Within DFT (r2SCAN), SrGa2H2 in P-3m1, trigonal is found to have a density of states within about 0.4 eV of the Fermi level of 0.041 states/eV per atom.
S substituting for N (site 2 of 2) in beta-Sn3N4 in P63/m (1 in 16) was studied in optB88-vdW, where its computed gap between filled and empty levels equals 0.000 eV.